Simulation summary

formula, symmetry, functional, plasma frequency [eV], rms Fermi velocity [×10⁵ m/s], resistivity times mean free path [×10⁻¹⁶ Ω m²], lowest plasma frequency [eV], highest plasma frequency [eV], resistivity times mean free path along best axis [×10⁻¹⁶ Ω m²]
tetragonal Eu4As2O, I4/mmm, r2SCAN+rVV10, 0.49, 1.83, 392, 0.47, 0.50, 385
orthorhombic WV, Cmmm, r2SCAN, 7.17, 5.47, 5.95, 7.05, 7.35, 5.60
tetragonal Sn4PdCo, P4/mmm, r2SCAN, 4.69, 6.56, 16.9, 4.27, 4.89, 16.2
tetragonal Zn2ScBa, P4/mmm, r2SCAN, 4.20, 5.25, 14.8, 3.31, 4.58, 12.2